DFT results

Nb3TaVN5 (Cm), (001) biaxial strain, ε∥ = +2%, ε⊥ = 0 | r²SCAN | strain energy Es: 19.53 meV/atom | average in-plane normal stress (+ tensile, − compressive): 14.68 GPa
HfNiAl (P-62m), [1-100] axis strained uniaxially by -3.6% | PBEsol (remark: doubtful) | strain energy Es: 4.821 meV/atom
KNaBeGeCl6 (R3), (0001) biaxial strain, ε∥ = +2%, ε⊥ = 0 | r²SCAN | strain energy Es: 1.798 meV/atom | average in-plane normal stress (+ tensile, − compressive): 0.642 GPa
W4Ir2PtAg (Pmm2), under biaxial strain of -0.5% in the (001) plane | PET-MAD-S 1.6 (machine-learned potential) | strain energy Es: 1.230 meV/atom | average in-plane normal stress (+ tensile, − compressive): -2.631 GPa
cubic CaSiO3 perovskite, [001] axis strained uniaxially by -4.5% | rigid-ion Morse (force field) | strain energy Es: 9.881 meV/atom | uniaxial stress (+ tensile, − compressive): -7.494 GPa
zircon-type BiVO4, under biaxial strain of -1.6% in the (100) plane | MACE-MPA-0 (machine-learned potential) | strain energy Es: 6.700 meV/atom | average in-plane normal stress (+ tensile, − compressive): -4.696 GPa
TiRu2Si (Fm-3m), +1% uniaxial strain along [110] | r²SCAN | strain energy Es: 1.350 meV/atom | uniaxial stress (+ tensile, − compressive): 3.535 GPa
HfZr2Pt4Bi4 (I-42m), +2.25% [100]/[001] shear strain | HSE06 | strain energy Es: 1.980 meV/atom | stress in shear: 1.157 GPa
Ru4Pd4Ni (I4/mmm), +3% uniaxial strain along [001] | MACE-MPA-0 (machine-learned potential) | strain energy Es: 7.653 meV/atom | uniaxial stress (+ tensile, − compressive): 5.801 GPa
TiMn2Fe5 (I4/mmm), under biaxial strain of -3% in the (001) plane | SevenNet-l3i5 (machine-learned potential) | strain energy Es: 19.77 meV/atom | average in-plane normal stress (+ tensile, − compressive): -11.01 GPa
Zn2PN3 (Cmc2_1), (001) biaxial strain, ε∥ = +2%, ε⊥ = 0 | PBEsol | strain energy Es: 10.18 meV/atom | average in-plane normal stress (+ tensile, − compressive): 8.365 GPa
TiNi5 (Cmmm), under biaxial strain of -0.75% in the (001) plane | SevenNet-l3i5 (machine-learned potential) | strain energy Es: 0.772 meV/atom | average in-plane normal stress (+ tensile, − compressive): -1.479 GPa
FeCoPd4Ni5 (Cm), -1.5% biaxial strain in the (001) plane | EAM (force field) | strain energy Es: 3.679 meV/atom | average in-plane normal stress (+ tensile, − compressive): -3.184 GPa
hexagonal Gd2O3 (P-3m1), +3.6% shear strain between [11-20] and [1-100] | PET-OMat-S (machine-learned potential) | strain energy Es: 2.516 meV/atom | stress in shear: 1.603 GPa
Zn4TeSSe2 (Cm), [010] axis strained uniaxially by -2.4% | PBEsol | strain energy Es: 3.671 meV/atom | uniaxial stress (+ tensile, − compressive): -2.004 GPa
Ge4STe3 (R3m), under biaxial strain of -0.5% in the (0001) plane | r²SCAN | strain energy Es: 0.341 meV/atom | average in-plane normal stress (+ tensile, − compressive): -0.392 GPa
Mn4Co8ZnIn3 (Pm-3m), under biaxial strain of -1% in the (110) plane | PET-OMat-S (machine-learned potential) | strain energy Es: 2.397 meV/atom | average in-plane normal stress (+ tensile, − compressive): -3.074 GPa
gray As, under biaxial strain of +1.2% in the (0001) plane | PBEsol+D3(BJ) | strain energy Es: 3.074 meV/atom | average in-plane normal stress (+ tensile, − compressive): 2.108 GPa
Pb3Sn3Se4Te2 (C2/m), +6.75% [010]/[001] shear strain | PBEsol | strain energy Es: 6.749 meV/atom | stress in shear: 1.066 GPa
Sc4NiPt3Cu4Sn4 (P-43m), under biaxial strain of +2% in the (001) plane | r²SCAN (remark: doubtful) | strain energy Es: 1.214 meV/atom
Ta2W3C2N3 (Amm2), under biaxial strain of -1.5% in the (010) plane | PBEsol | strain energy Es: 13.86 meV/atom | average in-plane normal stress (+ tensile, − compressive): -14.24 GPa
Pb2Sn2S3Te (Pmm2), [100] axis strained uniaxially by -3.6% | r²SCAN | strain energy Es: 6.393 meV/atom | uniaxial stress (+ tensile, − compressive): -1.971 GPa
gamma-TiCu (P4/nmm), +0.75% [001]/[100] shear strain | EAM (force field) | strain energy Es: 0.164 meV/atom | stress in shear: 0.546 GPa
MAX-phase Nb2GaC, [11-20] axis strained uniaxially by +2.4% | PET-OMat-S (machine-learned potential) | strain energy Es: 5.494 meV/atom | uniaxial stress (+ tensile, − compressive): 4.971 GPa